Simulation summary

asymmetric 22.6° grain boundary (13 -11 3)/(7 13 -9) (Σ13) in fcc Ir by r²SCAN (remark: not checked against measurements) => interfacial energy of the grain boundary 1.63 J/m2